{"formula": "Ni3Pd", "sg": "R-3m", "xc": "MACE-MPA-0 (machine-learned potential)", "V/N [Å³/atom]": 12.2}
{"formula": "ordered W0.5Mo0.5SeTe", "sg": "P3m1", "case": "(0001)-plane biaxial strain: +3%", "xc": "HSE06", "calculated lowest direct band-gap energy E_dir [eV]": 1.315}
{"formula": "CaCu2ZrSn2", "sg": "R3m", "xc": "SevenNet-l3i5 (machine-learned potential)", "remark": "without LO-TO splitting", "highest optical phonon frequency at Γ [cm⁻¹]": 207}
{"formula": "Cd2AsCl", "sg": "R3m", "xc": "PBEsol", "remark": "doubtful", "shear modulus (VRH average) [GPa]": 9.97, "VRH Young's modulus [GPa]": 27.20, "C11 [GPa]": 71.54, "C12 [GPa]": 43.02, "C13 [GPa]": 16.95, "C33 [GPa]": 35.53}